| formula | space group | system | functional | remark | result |
|---|---|---|---|---|---|
| ZrFeRhGa | F-43m | +1.5% biaxial strain in the (001) plane, other dimensions held | HSEsol | without LO-TO splitting | top zone-centre optical mode 250 cm⁻¹ |
| BaRh₂Cu₃ | P6/mmm | - | r²SCAN+SOC | - | cell volume per atom 16.7 Å3/atom |
| LiZn₂AlS₄ | I-42m | - | GGA-PBEsol | - | elastic constant C13 52.98 GPa; elastic constant C33 85.91 GPa; elastic constant C44 39.83 GPa; ν_VRH 0.307; v_L (polycrystal) 5.642 km s⁻¹; v_t (polycrystal) 2.978 km s⁻¹ |
| Mg2CdHg2Te5 | R3m | - | r²SCAN | - | enthalpy of formation -0.61 eV/atom |
| NaMgBN2 | I-4m2 | - | EV93 | - | average electron effective mass 0.48 mₑ |
| YAlPAs | P3m1 | - | LDA | doubtful | average electron effective mass 0.15 mₑ |
| CoPtCu | Imm2 | - | LDA | - | cell volume per atom 12.1 Å3/atom |
| AgCuTl₂Te₄ | I-4 | - | HISS+SOC | doubtful: the gap is so narrow that the bands may be crossed or inverted | theoretical E_g 0.11 eV |
| ordered CaGa₀.₅Al₀.₅ | Cmcm | - | HSE | - | min. optical phonon freq. at Γ (imag. as negative) 96.06 cm⁻¹ |
| GeHf₂Te₃ | P-3m1 | - | GGA-PBEsol | - | enthalpy of formation -0.28 eV/atom |
| BaLaAuS₃ | Cmcm | - | GGA-PBEsol | - | average electron effective mass 1.29 mₑ |
| Ag₂HgGeS₄ | I-42m | -3% biaxial strain in the (001) plane | LDA | - | cell volume per atom 21.4 Å3/atom |